[DFT (r2SCAN)] Au2BrI (No. 101), 2D sheet, 1L: harmonic average of the effective mass of holes over crystal directions = 0.438 m_e
[DFT (PBEsol)] manganese selenide (MnSe) (No. 119), neutral selenium self-interstitial (Se_i), calculated in a cell of 32 atoms: net magnetic moment of the simulation cell (spin only) = 0.000 μ_B, maximum spin magnetic moment on a single atom = 4.074 μ_B
[DFT (PBEsol)] Mg4Zn3(0001) surface (No. 176), 4.6 Å slab: theoretical VBM–CBM gap = 0.00 eV
[DFT (PBEsol)] TiCoAl4(010) surface (No. 38), 5.9 Å slab: electronic density of states near the Fermi level (within about 0.2 eV) = 0.880 states/eV per atom
[OFR2] TiRuRhIn (No. 216), neutral titanium-on-indium antisite (Ti_In), calculated in a cell of 32 atoms: electronic density of states near the Fermi level (within about 0.4 eV) = 0.435 states/eV per atom
[hybrid DFT (HSE06)] InGaS2 (I4/mcm), neutral S vacancy, 32-atom cell, from the pure elements (remark: doubtful: it includes the strain energy of another functional's geometry): E_f = 2.37 eV
[r2SCAN+D3(BJ)] 1T-TiS2 (P-3m1), Br substituting for S, 25% Br: unit-cell parameter a = 3.431 Å, lattice parameter c = 5.892 Å, ⟨d⟩ from the doped site to its 3 NNs = 2.630 Å, ΔV_atom/V_atom = 5.085 %
[DFT (r2SCAN)] W6PdIr (No. 200): bulk elastic modulus = 314 GPa
[hybrid DFT (HSE06)] Ru4FeAl5(110) surface (No. 123), 4.2 Å slab: magnetization M = 0.48 Bohr magnetons per atom
[optB86b-vdW] scandium digermanide (ScGe2) (No. 63), (100) surface, 3.9 Å slab: electron work function = 4.30 eV
[DFT (PBEsol)] La8Ag2Al (No. 12): Debye temperature Θ_D from the average sound velocity = 135.8 K
[hybrid DFT (HSE06)] FeCo4Ni8 (No. 12): electronic density of states near the Fermi level (within about 0.4 eV) = 0.339 states/eV per atom, DOS spin polarization near E_F = -39.57 %, maximum spin magnetic moment on a single atom = 3.309 μ_B